Simulation summary

G0W0 from r2SCAN run on orthorhombic Sr2Ge finished: calculated excess of the least direct gap over the band gap by G0W0, before the exciton = 0.00 eV
G0W0 from r2SCAN run on hafnon (HfSiO4) finished: calculated excess of the least direct gap over the band gap by G0W0, before the exciton = 0.37 eV
G0W0 from r2SCAN run on monoclinic Sr2Hf3O8 [C2/m] finished: calculated excess of the least direct gap over the band gap by G0W0, before the exciton = 0.22 eV
G0W0 from r2SCAN run on Sr2AlO3F [P4/nmm] finished: calculated excess of the least direct gap over the band gap by G0W0, before the exciton = 0.91 eV
G0W0 from r2SCAN run on hexagonal Li2O2 [P63/mmc] finished: calculated excess of the least direct gap over the band gap by G0W0, before the exciton = 0.00 eV
G0W0 from r2SCAN run on trigonal BaSr2MgSi2O8 [P-3m1] finished: calculated excess of the least direct gap over the band gap by G0W0, before the exciton = 0.19 eV
G0W0 from r2SCAN run on orthorhombic perovskite SrHfO3 [Pnma] finished: calculated excess of the least direct gap over the band gap by G0W0, before the exciton = 0.04 eV
G0W0 from r2SCAN run on Ag4Hg3Sn2Se9 [P1] finished: calculated excess of the least direct gap over the band gap by G0W0, before the exciton = 0.00 eV
G0W0 from r2SCAN run on orthorhombic Y2P4O13 [C2221] finished: calculated excess of the least direct gap over the band gap by G0W0, before the exciton = 0.00 eV
G0W0 from r2SCAN run on beta-NaAlO2 finished: calculated excess of the least direct gap over the band gap by G0W0, before the exciton = 0.06 eV
G0W0 from r2SCAN run on tetragonal NaAgF4 [I4/mcm] finished: calculated excess of the least direct gap over the band gap by G0W0, before the exciton = 0.07 eV
G0W0 from r2SCAN run on NaTlS3 [Cm] finished: calculated excess of the least direct gap over the band gap by G0W0, before the exciton = 0.21 eV
G0W0 from r2SCAN run on orthorhombic CdHfO3 [Pnma] finished: calculated excess of the least direct gap over the band gap by G0W0, before the exciton = 0.00 eV
G0W0 from r2SCAN run on K2NaYF6 [Fm-3m] finished: calculated excess of the least direct gap over the band gap by G0W0, before the exciton = 0.00 eV
G0W0 from r2SCAN run on tetragonal ordered Mg0.8Zn0.2O [I4/m] finished: calculated excess of the least direct gap over the band gap by G0W0, before the exciton = 0.67 eV